DFT results

With r2SCAN+rVV10//rev-vdW-DF2, we obtain for the reaction Ru(C6H6)(chd)* → Ru(cyclo[CCHCHCHCHCH])(chd)* + H* on Al-terminated RuAl(100) precovered with 4.3 C2H5 per nm² (1.61 nm² cell, chd: 1,3-cyclohexadiene) (remark: the same calculation in rev-vdW-DF2 missed its lab check on clean surfaces' barriers; the barrier may be too high, as the path starts above the reactants' lowest state; the barrier may be too low, as DFT didn't follow the whole path) an activation barrier from the adsorbed reactant of 1.69 eV, an energy of the transition state relative to the gas-phase reactant of 1.04 eV and an energy of the transition state less that on the clean surface, both relative to the gas of 0.85 eV.
With RPBE//rev-vdW-DF2, we obtain for Si(CH3)3(OC(CH3)(CHC(CH3)(O)))* → acac* + Si(CH3)3* on Cu(111) (acac: acetylacetonate) an energy of the transition state relative to the gas-phase reactant of 2.61 eV.
Calculations on an extra H atom placed interstitially in amorphous In-Ga-Sn-Zn oxide with In:Ga:Sn:Zn = 2:1:1:2 (realization no. 1 of the 145-atom cell) with DD-PBE0 (remark: a learned potential made the glass; not checked against measurements) yield a transition level below conduction band (+1/-1, between each charge's most stable site, counting only the hydride at -1) of -0.88 eV and a transition level below conduction band (+1/-1, between each charge's most stable site) of -0.55 eV.
With HSE06 ΔSCF on r2SCAN+rVV10 geometries, we obtain for a C atom (in C2H5S; bonded to 2 H, C and S) of reacted EtSH (split into C2H5S (on Hf) and H (on O)) on clean a-HfO2 slab (surface coverage 0.84 nm⁻²) (remark: its lab check passed, but had no case like this; one small patch, and a learned potential made the glass; other products may be lower) a core-level C 1s binding energy (from the vacuum level of the adsorbate-free surface, calibrated to one measured line) of 289.86 eV.
Calculations on a complex of La on the Hf site and Y on the Hf site in ordered Hf0.5Zr0.5O2 (space group #7) (ordered alloy, ground-state structure in each charge state) with DD-r2SCAN (remark: the pair may not be bound; not checked against measurements) yield a lowest principal value of the elastic dipole (positive if it expands the crystal) (charge -2, Fermi level at the valence band top) of 24.3 eV, a middle principal value of the elastic dipole (positive if it expands the crystal) (charge -2, Fermi level at the valence band top) of 36.0 eV and a highest principal value of the elastic dipole (positive if it expands the crystal) (charge -2, Fermi level at the valence band top) of 38.9 eV.
Calculations on chemisorbed S on the Si-terminated (112) facet of tetragonal WSi2 (1.2 S/nm², most stable site) with rev-vdW-DF2 yield a largest displacement of a host atom of 0.40 Å and a strain energy of the host lattice of 0.49 eV.
With LAK on r2SCAN geometries, we obtain for an O atom (bonded to 4 Zn at 1.92 to 1.98 Å) in amorphous In-Ga-Zn oxide (In:Ga:Zn = 2:1:2) (defect-free, quenched sample 6) (remark: such values missed their lab check; a learned potential made the glass) a quadrupole coupling C_Q of ¹⁷O of -1.47 MHz.
Calculations on Si(CH3)3 on θ-CuAl2(101), Al/Cu termination with optB88-vdW//rev-vdW-DF2 (remark: the same calculation in rev-vdW-DF2 missed its lab check) yield a formation energy (against CH4(g), SiH4(g) and H2(g)) of 0.23 eV.